Simulation summary

## Hf₄C₃N (Pm3̄m), point defect N_C×, 32-atom host supercell
revTPSS results
N(E) within ~0.4 eV of E_F: 0.187 states/eV per atom

## ordered Hf₀.₂Zr₀.₄Ti₀.₄N (R3̄m), point defect C_N (next to 6 Ti), 20% C substitution
PBE results
N(E) within ~0.4 eV of E_F: 0.325 states/eV per atom

## Ni₂B (I4/mcm), point defect Bᵢ×, 24-atom host supercell
optB86b-vdW results
N(E) within ~0.4 eV of E_F: 0.471 states/eV per atom

## Li₂ZnSi₃ (Cm), point defect Al_Si (next to 6 Li, 1 Si and 3 Zn), 1/12 substitution
optB88-vdW results
N(E) within ~0.4 eV of E_F: 0.191 states/eV per atom

## ordered Hf₀.₅Zr₀.₅N (Pm), point defect C_N (site 2 of 6), 16.7% C substitution
PBE results
N(E) within ~0.4 eV of E_F: 0.288 states/eV per atom

## HfMoN₂ (P6̄m2), point defect Nb_Hf, 1/9 substitution
optB88-vdW results
N(E) within ~0.4 eV of E_F: 0.307 states/eV per atom

## SrAg₂AlSb (I4mm), point defect La_Sr, 1/5 substitution
PBEsol results
N(E) within ~0.4 eV of E_F: 0.284 states/eV per atom

## NbS2, neutral S vacancy in a sheet, 36-atom cell
revPBE results
remark: doubtful: the average over energy may be far from the value at the Fermi level itself, and can even change the other way
N(E) within ~0.4 eV of E_F: 0.544 states/eV per atom